DFT results

| Crystal | Space group | System | Functional | Result |
|---|---|---|---|---|
| Mo2VSi2 | P4/mbm, no. 127 | in the Ti2VSi2 lattice | LDA | DOS near EF (about ±0.2 eV) 0.927 states/eV per atom |
| TcPt3O6 | Cmmm, no. 65 | - | SOGGA | DOS near EF (about ±0.2 eV) 0.466 states/eV per atom |
| MoZn | I4/mmm, no. 139 | - | WC | DOS near EF (about ±0.2 eV) 0.385 states/eV per atom |
| K2TaAlO6 | Fm-3m | -3% uniaxial strain along [001] | HSE06 | DOS near EF (about ±0.2 eV) 0.433 states/eV per atom; strain energy per atom 9.435 meV per atom; uniaxial stress (tension positive) -9.006 GPa |
| FeCo2Ga3 | P4/mmm, no. 123 | - | WC | DOS near EF (about ±0.2 eV) 0.649 states/eV per atom; max. atomic spin moment ms 0.001 μB |
| LuAg5 | C2/m, no. 12 | - | r2SCAN | DOS near EF (about ±0.2 eV) 0.377 states/eV per atom; G_VRH 27.13 GPa; Young's modulus (Voigt–Reuss–Hill average) 74.21 GPa; ν_VRH 0.367; longitudinal sound velocity vl (polycrystalline) 3.492 km/s; shear sound speed (polycrystalline) 1.599 km/s |
| Ni3Ge4 | R-3m, no. 166 | - | PBEsol | DOS near EF (about ±0.2 eV) 0.351 states/eV per atom |
| CuAg2In2 | P-3m1, no. 164 | - | PBEsol | DOS near EF (about ±0.2 eV) 0.240 states/eV per atom |
| AgCo3CuAl3 | P4mm, no. 99 | - | HSE06 | DOS near EF (about ±0.2 eV) 0.188 states/eV per atom; spin polarisation near the Fermi level 26.23 %; max. atomic spin moment ms 2.304 μB |
| MnPd3 | P63/mmc | - | PBEsol | DOS near EF (about ±0.2 eV) 1.052 states/eV per atom; G_VRH 53.58 GPa; Young's modulus (Voigt–Reuss–Hill average) 146.2 GPa; elastic constant C11 259.8 GPa; elastic constant C12 150.5 GPa; elastic constant C13 126.2 GPa |
| PbGe3C2 | P3m1 | -2.25% biaxial strain in the (11-20) plane, other dimensions held | LDA | DOS near EF (about ±0.2 eV) 0.122 states/eV per atom |
| BaNi3 | R-3m | +3% biaxial strain in the (0001) plane | PBEsol | DOS near EF (about ±0.2 eV) 1.068 states/eV per atom; average Fermi velocity 2.435 10⁵ m/s; strain energy per atom 25.21 meV per atom; mean in-plane stress (negative in compression) 6.831 GPa |
| Ni6Ga2Cd | C2/m, no. 12 | - | PBEsol | DOS near EF (about ±0.2 eV) 0.898 states/eV per atom |
| Ti2PdNiSi4 | Pm, no. 6 | in the Hf2PdNiSi4 lattice | r2SCAN | DOS near EF (about ±0.2 eV) 0.586 states/eV per atom |
| FeCoGa | P6_3/mmc, no. 194 | - | WC | DOS near EF (about ±0.2 eV) 0.766 states/eV per atom; spin polarisation near the Fermi level -36.94 %; max. atomic spin moment ms 2.279 μB |
| Sr4In5La | P4/mmm, no. 123 | - | r2SCAN | DOS near EF (about ±0.2 eV) 0.533 states/eV per atom |